Calculations on the (100) surface of nickel germanide Ni3Ge [I4/mmm, #139] (9.0 Å thick) with DFT-HSE06 yield a work function φ of 4.73 eV.
Calculations on a neutral V-on-La antisite in La2ZnVO6 [R-3] (30-atom cell) with r²SCAN+rVV10 yield a calculated maximum bandgap in the neighbourhood of the Fermi energy of 1.216 eV and a calculated HOMO-LUMO gap of 0.265 eV.
Calculations on the Co-Rh-Pt-Ni compound Co2Rh3PtNi2 [Cm, #8] with DFT-r2SCAN yield a density of states within about 0.4 eV of the Fermi energy of 0.972 states/eV per atom, a spin polarisation in the vicinity of the Fermi level of -51.73 %, a largest single-site spin moment (m_max) of 2.217 μB and an E_mix (ref. Co5PtNi2 and Rh5PtNi2, both Cm) of -13.26 meV/atom.
Calculations on the Hf-Zr-Pt-Al compound HfZr2Pt3Al3 [Amm2, #38] with PET-MAD-S 1.6 (machine-learned potential) (remark: doubtful: it relaxed to a cell whose proportions differ from the given one's by over 8%) yield a volume of 17.7 A^3/atom.